tungstic oxide in Pbcm, p-type transport; HSE06 + SOC; Seebeck coefficient at 600 K and a carrier concentration of 1e+18 cm⁻³ 741 uV/K; Seebeck coefficient at 600 K and a carrier concentration of 1e+19 cm⁻³ 543 uV/K; Seebeck coefficient at 600 K and a carrier concentration of 1e+20 cm⁻³ 346 uV/K; Seebeck coefficient at 600 K and a carrier concentration of 1e+21 cm⁻³ 162 uV/K
CdZnSn2As4 in I-4, p-type transport; HSE06 + SOC; Seebeck coefficient at 600 K and a carrier concentration of 1e+18 cm⁻³ 506 uV/K; Seebeck coefficient at 600 K and a carrier concentration of 1e+19 cm⁻³ 351 uV/K; Seebeck coefficient at 600 K and a carrier concentration of 1e+20 cm⁻³ 178 uV/K; Seebeck coefficient at 600 K and a carrier concentration of 1e+21 cm⁻³ 74 uV/K
Mo2SeS3 in P3m1, electron carriers; r²SCAN + SOC (remark: The undoped crystal's own electrons and holes change the coefficient by 10 μV/K or more up to 10¹⁹ per cm³ at 900 K, and the second set's often at heavier doping and lower temperature too. Those values hang on the gap, and on giving electrons and holes the same relaxation time. r2SCAN usually makes a gap too narrow. HSE06 gives these bands a gap of 1.16 eV); Seebeck coefficient at 600 K and a carrier concentration of 1e+18 cm⁻³ -627 uV/K; Seebeck coefficient at 600 K and a carrier concentration of 1e+19 cm⁻³ -432 uV/K; Seebeck coefficient at 600 K and a carrier concentration of 1e+20 cm⁻³ -241 uV/K; Seebeck coefficient at 600 K and a carrier concentration of 1e+21 cm⁻³ -108 uV/K
Ba2SiSe3S in P21/m, p-type transport; HSE06 + SOC; Seebeck coefficient at 600 K and a carrier concentration of 1e+18 cm⁻³ 648 uV/K; Seebeck coefficient at 600 K and a carrier concentration of 1e+19 cm⁻³ 450 uV/K; Seebeck coefficient at 600 K and a carrier concentration of 1e+20 cm⁻³ 254 uV/K; Seebeck coefficient at 600 K and a carrier concentration of 1e+21 cm⁻³ 76 uV/K
calcium hexaboride in Pm-3m, electron carriers; HSE06 + SOC; Seebeck coefficient at 600 K and a carrier concentration of 1e+18 cm⁻³ -149 uV/K; Seebeck coefficient at 600 K and a carrier concentration of 1e+19 cm⁻³ -303 uV/K; Seebeck coefficient at 600 K and a carrier concentration of 1e+20 cm⁻³ -139 uV/K
LaZr3F15 in R3m, electron carriers; r²SCAN + SOC (remark: The electrons are so heavy that they may hop rather than move in bands, which the calculation assumes); Seebeck coefficient at 600 K and a carrier concentration of 1e+18 cm⁻³ -833 uV/K; Seebeck coefficient at 600 K and a carrier concentration of 1e+19 cm⁻³ -635 uV/K; Seebeck coefficient at 600 K and a carrier concentration of 1e+20 cm⁻³ -436 uV/K; Seebeck coefficient at 600 K and a carrier concentration of 1e+21 cm⁻³ -236 uV/K
Bi4Se3S3 in Pmc21, p-type transport; HSE06 + SOC; Seebeck coefficient at 600 K and a carrier concentration of 1e+18 cm⁻³ 614 uV/K; Seebeck coefficient at 600 K and a carrier concentration of 1e+19 cm⁻³ 416 uV/K; Seebeck coefficient at 600 K and a carrier concentration of 1e+20 cm⁻³ 227 uV/K; Seebeck coefficient at 600 K and a carrier concentration of 1e+21 cm⁻³ 95 uV/K
SrNiTeO6 in P312, p-type transport; r²SCAN+U + SOC (remark: The holes are so heavy that they may hop rather than move in bands, which the calculation assumes); Seebeck coefficient at 600 K and a carrier concentration of 1e+18 cm⁻³ 827 uV/K; Seebeck coefficient at 600 K and a carrier concentration of 1e+19 cm⁻³ 629 uV/K; Seebeck coefficient at 600 K and a carrier concentration of 1e+20 cm⁻³ 431 uV/K; Seebeck coefficient at 600 K and a carrier concentration of 1e+21 cm⁻³ 237 uV/K
beta-zinc pyrovanadate in C2/m, electron carriers; HSE06 + SOC; Seebeck coefficient at 600 K and a carrier concentration of 1e+18 cm⁻³ -772 uV/K; Seebeck coefficient at 600 K and a carrier concentration of 1e+19 cm⁻³ -574 uV/K; Seebeck coefficient at 600 K and a carrier concentration of 1e+20 cm⁻³ -379 uV/K; Seebeck coefficient at 600 K and a carrier concentration of 1e+21 cm⁻³ -198 uV/K
InGa4Sb5 in R3m, electron carriers; HSE06 + SOC; Seebeck coefficient at 600 K and a carrier concentration of 1e+18 cm⁻³ -221 uV/K; Seebeck coefficient at 600 K and a carrier concentration of 1e+19 cm⁻³ -164 uV/K; Seebeck coefficient at 600 K and a carrier concentration of 1e+20 cm⁻³ -116 uV/K
Au3ScO6 in P-1, p-type transport; HSE06 + SOC; Seebeck coefficient at 600 K and a carrier concentration of 1e+18 cm⁻³ 707 uV/K; Seebeck coefficient at 600 K and a carrier concentration of 1e+19 cm⁻³ 509 uV/K; Seebeck coefficient at 600 K and a carrier concentration of 1e+20 cm⁻³ 316 uV/K; Seebeck coefficient at 600 K and a carrier concentration of 1e+21 cm⁻³ 156 uV/K
Li3VO4·8H2O in P1, p-type transport; r²SCAN + SOC (remark: The holes are so heavy that they may hop rather than move in bands, which the calculation assumes); Seebeck coefficient at 600 K and a carrier concentration of 1e+18 cm⁻³ 841 uV/K; Seebeck coefficient at 600 K and a carrier concentration of 1e+19 cm⁻³ 643 uV/K; Seebeck coefficient at 600 K and a carrier concentration of 1e+20 cm⁻³ 444 uV/K; Seebeck coefficient at 600 K and a carrier concentration of 1e+21 cm⁻³ 245 uV/K
Ba5As2OS in Cmc21, electron carriers; HSE06 + SOC; Seebeck coefficient at 600 K and a carrier concentration of 1e+18 cm⁻³ -497 uV/K; Seebeck coefficient at 600 K and a carrier concentration of 1e+19 cm⁻³ -302 uV/K; Seebeck coefficient at 600 K and a carrier concentration of 1e+20 cm⁻³ -129 uV/K
Ag2GeTe3 in Cmc21, electron carriers; r²SCAN + SOC (remark: The undoped crystal's own electrons and holes change the coefficient by 10 μV/K or more up to 10¹⁹ per cm³ at 600 K and up to 10²⁰ at 900 K, and the second set's often at heavier doping and lower temperature too. Those values hang on the gap, and on giving electrons and holes the same relaxation time. r2SCAN usually makes a gap too narrow. HSE06 gives these bands a gap of 0.44 eV); Seebeck coefficient at 600 K and a carrier concentration of 1e+18 cm⁻³ -88 uV/K; Seebeck coefficient at 600 K and a carrier concentration of 1e+19 cm⁻³ -217 uV/K; Seebeck coefficient at 600 K and a carrier concentration of 1e+20 cm⁻³ -196 uV/K; Seebeck coefficient at 600 K and a carrier concentration of 1e+21 cm⁻³ -79 uV/K
MgGa2SnN4 in I-42m, electrons; r²SCAN + SOC; Seebeck coefficient at 600 K and a carrier concentration of 1e+18 cm⁻³ -354 uV/K; Seebeck coefficient at 600 K and a carrier concentration of 1e+19 cm⁻³ -171 uV/K; Seebeck coefficient at 600 K and a carrier concentration of 1e+20 cm⁻³ -54 uV/K
BaSrMgSi2O7 in P21, electron carriers; r²SCAN + SOC; Seebeck coefficient at 600 K and a carrier concentration of 1e+18 cm⁻³ -486 uV/K; Seebeck coefficient at 600 K and a carrier concentration of 1e+19 cm⁻³ -290 uV/K; Seebeck coefficient at 600 K and a carrier concentration of 1e+20 cm⁻³ -118 uV/K
CaHBr in P4/nmm, holes; HSE06 + SOC; Seebeck coefficient at 600 K and a carrier concentration of 1e+18 cm⁻³ 690 uV/K; Seebeck coefficient at 600 K and a carrier concentration of 1e+19 cm⁻³ 493 uV/K; Seebeck coefficient at 600 K and a carrier concentration of 1e+20 cm⁻³ 304 uV/K; Seebeck coefficient at 600 K and a carrier concentration of 1e+21 cm⁻³ 166 uV/K
MgAlON in Pca21, p-type transport; r²SCAN + SOC; Seebeck coefficient at 600 K and a carrier concentration of 1e+18 cm⁻³ 695 uV/K; Seebeck coefficient at 600 K and a carrier concentration of 1e+19 cm⁻³ 497 uV/K; Seebeck coefficient at 600 K and a carrier concentration of 1e+20 cm⁻³ 299 uV/K; Seebeck coefficient at 600 K and a carrier concentration of 1e+21 cm⁻³ 110 uV/K
Ca5Si2N6 in C2/m, p-type transport; r²SCAN + SOC; Seebeck coefficient at 600 K and a carrier concentration of 1e+18 cm⁻³ 713 uV/K; Seebeck coefficient at 600 K and a carrier concentration of 1e+19 cm⁻³ 515 uV/K; Seebeck coefficient at 600 K and a carrier concentration of 1e+20 cm⁻³ 318 uV/K; Seebeck coefficient at 600 K and a carrier concentration of 1e+21 cm⁻³ 134 uV/K
Cu2CdSnSe2S2 in C2, electron carriers; r²SCAN + SOC (remark: The undoped crystal's own electrons and holes change the coefficient by 10 μV/K or more up to 10¹⁸ per cm³ at 600 K and up to 10¹⁹ at 900 K, and the second set's often at heavier doping and lower temperature too. Those values hang on the gap, and on giving electrons and holes the same relaxation time. r2SCAN usually makes a gap too narrow. HSE06 gives these bands a gap of 0.83 eV); Seebeck coefficient at 600 K and a carrier concentration of 1e+18 cm⁻³ -93 uV/K; Seebeck coefficient at 600 K and a carrier concentration of 1e+19 cm⁻³ -104 uV/K; Seebeck coefficient at 600 K and a carrier concentration of 1e+20 cm⁻³ -57 uV/K
SrCaZnN2 in I4mm, p-type transport; r²SCAN + SOC (remark: The undoped crystal's own electrons and holes change the coefficient by 10 μV/K or more up to 10¹⁸ per cm³ at 900 K, and the second set's often at heavier doping and lower temperature too. Those values hang on the gap, and on giving electrons and holes the same relaxation time. r2SCAN usually makes a gap too narrow. HSE06 gives these bands a gap of 1.68 eV); Seebeck coefficient at 600 K and a carrier concentration of 1e+18 cm⁻³ 700 uV/K; Seebeck coefficient at 600 K and a carrier concentration of 1e+19 cm⁻³ 502 uV/K; Seebeck coefficient at 600 K and a carrier concentration of 1e+20 cm⁻³ 306 uV/K; Seebeck coefficient at 600 K and a carrier concentration of 1e+21 cm⁻³ 120 uV/K
KAuCl4 in P21/c, holes; r²SCAN + SOC (remark: The undoped crystal's own electrons and holes change the coefficient by 10 μV/K or more up to 10¹⁸ per cm³ at 900 K, and the second set's often at heavier doping and lower temperature too. Those values hang on the gap, and on giving electrons and holes the same relaxation time. r2SCAN usually makes a gap too narrow. HSE06 gives these bands a gap of 2.59 eV; The holes are so heavy that they may hop rather than move in bands, which the calculation assumes); Seebeck coefficient at 600 K and a carrier concentration of 1e+18 cm⁻³ 733 uV/K; Seebeck coefficient at 600 K and a carrier concentration of 1e+19 cm⁻³ 535 uV/K; Seebeck coefficient at 600 K and a carrier concentration of 1e+20 cm⁻³ 336 uV/K; Seebeck coefficient at 600 K and a carrier concentration of 1e+21 cm⁻³ 141 uV/K
InAl3As4 in P-43m, electrons; HSE06 + SOC; Seebeck coefficient at 600 K and a carrier concentration of 1e+18 cm⁻³ -582 uV/K; Seebeck coefficient at 600 K and a carrier concentration of 1e+19 cm⁻³ -386 uV/K; Seebeck coefficient at 600 K and a carrier concentration of 1e+20 cm⁻³ -201 uV/K; Seebeck coefficient at 600 K and a carrier concentration of 1e+21 cm⁻³ -78 uV/K
La2ZnO4 in C2/m, p-type transport; HSE06 + SOC; Seebeck coefficient at 600 K and a carrier concentration of 1e+18 cm⁻³ 794 uV/K; Seebeck coefficient at 600 K and a carrier concentration of 1e+19 cm⁻³ 596 uV/K; Seebeck coefficient at 600 K and a carrier concentration of 1e+20 cm⁻³ 398 uV/K; Seebeck coefficient at 600 K and a carrier concentration of 1e+21 cm⁻³ 203 uV/K
silicon pyrophosphate in P63/m, electron carriers; HSE06 + SOC; Seebeck coefficient at 600 K and a carrier concentration of 1e+18 cm⁻³ -499 uV/K; Seebeck coefficient at 600 K and a carrier concentration of 1e+19 cm⁻³ -303 uV/K; Seebeck coefficient at 600 K and a carrier concentration of 1e+20 cm⁻³ -127 uV/K
K2Pb2O3 in I213, p-type transport; r²SCAN + SOC; Seebeck coefficient at 600 K and a carrier concentration of 1e+18 cm⁻³ 443 uV/K; Seebeck coefficient at 600 K and a carrier concentration of 1e+19 cm⁻³ 251 uV/K; Seebeck coefficient at 600 K and a carrier concentration of 1e+20 cm⁻³ 97 uV/K
Ag2CdSnSe3S in Cm, p-type transport; HSE06 + SOC; Seebeck coefficient at 600 K and a carrier concentration of 1e+18 cm⁻³ 596 uV/K; Seebeck coefficient at 600 K and a carrier concentration of 1e+19 cm⁻³ 402 uV/K; Seebeck coefficient at 600 K and a carrier concentration of 1e+20 cm⁻³ 227 uV/K; Seebeck coefficient at 600 K and a carrier concentration of 1e+21 cm⁻³ 114 uV/K
ScH3 in Fm-3m, electrons; r²SCAN + SOC (remark: The undoped crystal's own electrons and holes change the coefficient by 10 μV/K or more up to 10²¹ per cm³ at 300 K, up to 10²¹ at 600 K and up to 10²¹ at 900 K, and the second set's often at heavier doping and lower temperature too. Those values hang on the overlap, and on giving electrons and holes the same relaxation time. r2SCAN can close a real gap. HSE06 gives these bands no gap); Seebeck coefficient at 600 K and a carrier concentration of 1e+18 cm⁻³ -9 uV/K; Seebeck coefficient at 600 K and a carrier concentration of 1e+19 cm⁻³ -9 uV/K; Seebeck coefficient at 600 K and a carrier concentration of 1e+20 cm⁻³ -10 uV/K; Seebeck coefficient at 600 K and a carrier concentration of 1e+21 cm⁻³ -18 uV/K
W3Te2Se4 in P-6m2, electron carriers; HSE06 + SOC; Seebeck coefficient at 600 K and a carrier concentration of 1e+18 cm⁻³ -590 uV/K; Seebeck coefficient at 600 K and a carrier concentration of 1e+19 cm⁻³ -394 uV/K; Seebeck coefficient at 600 K and a carrier concentration of 1e+20 cm⁻³ -203 uV/K; Seebeck coefficient at 600 K and a carrier concentration of 1e+21 cm⁻³ -75 uV/K
In2ZrBr6 in P4/mnc, p-type transport; HSE06 + SOC; Seebeck coefficient at 600 K and a carrier concentration of 1e+18 cm⁻³ 670 uV/K; Seebeck coefficient at 600 K and a carrier concentration of 1e+19 cm⁻³ 472 uV/K; Seebeck coefficient at 600 K and a carrier concentration of 1e+20 cm⁻³ 276 uV/K; Seebeck coefficient at 600 K and a carrier concentration of 1e+21 cm⁻³ 97 uV/K
AgInSe2 in Pna21, holes; HSE06 + SOC; Seebeck coefficient at 600 K and a carrier concentration of 1e+18 cm⁻³ 588 uV/K; Seebeck coefficient at 600 K and a carrier concentration of 1e+19 cm⁻³ 392 uV/K; Seebeck coefficient at 600 K and a carrier concentration of 1e+20 cm⁻³ 212 uV/K; Seebeck coefficient at 600 K and a carrier concentration of 1e+21 cm⁻³ 82 uV/K
rubidium tetrafluoroaluminate in P4/mmm, p-type transport; r²SCAN + SOC (remark: The holes are so heavy that they may hop rather than move in bands, which the calculation assumes); Seebeck coefficient at 600 K and a carrier concentration of 1e+18 cm⁻³ 874 uV/K; Seebeck coefficient at 600 K and a carrier concentration of 1e+19 cm⁻³ 676 uV/K; Seebeck coefficient at 600 K and a carrier concentration of 1e+20 cm⁻³ 477 uV/K; Seebeck coefficient at 600 K and a carrier concentration of 1e+21 cm⁻³ 280 uV/K